DFT results

At the r2SCAN + dilute-defect thermodynamics with r2SCAN vibrations level, an aluminum monovacancy in cubic nickel monoaluminide [Pm-3m] (remark: this method missed its lab check on diffusion in compounds) shows a log10 of the equilibrium concentration per lattice site at 400 °C (stoichiometric crystal) of -13.9, a log10 of the equilibrium concentration per lattice site at 400 °C (0.2 at.% excess Al) of -16.9 and a log10 of the equilibrium concentration per lattice site at 400 °C (0.2 at.% excess Ni) of -12.4.
At the RPBE + dilute-defect thermodynamics with r2SCAN vibrations level, a titanium monovacancy in hexagonal pentatitanium trisilicide [P6_3/mcm] (site symmetry m2m, multiplicity 6) (remark: the same calculation in r2SCAN missed its lab check on diffusion in compounds) shows a log10 of the equilibrium concentration per lattice site at 400 °C (stoichiometric crystal) of -23.1, a log10 of the equilibrium concentration per lattice site at 400 °C (0.2 at.% excess Si) of -18.2 and a log10 of the equilibrium concentration per lattice site at 400 °C (0.2 at.% excess Ti) of -26.2.
According to PBEsol + dilute-defect thermodynamics with r2SCAN vibrations, Cu vacancy in Cu3Al [Pmmn] (site of multiplicity 4 and symmetry m.., with the a axis shorter than b) (remark: the same calculation in r2SCAN missed its lab check on diffusion in compounds) has a log10 of the equilibrium concentration per lattice site at 400 °C (stoichiometric crystal) of -8.0, a log10 of the equilibrium concentration per lattice site at 400 °C (0.2 at.% excess Al) of -7.9 and a log10 of the equilibrium concentration per lattice site at 400 °C (0.2 at.% excess Cu) of -8.2.
According to r2SCAN + dilute-defect thermodynamics with r2SCAN vibrations, Hf vacancy in HfSi [Pnma] (remark: this method missed its lab check on diffusion in compounds) has a log10 of the equilibrium concentration per lattice site at 400 °C (stoichiometric crystal) of -16.4, a log10 of the equilibrium concentration per lattice site at 400 °C (0.2 at.% excess Hf) of -30.4 and a log10 of the equilibrium concentration per lattice site at 400 °C (0.2 at.% excess Si) of -5.9.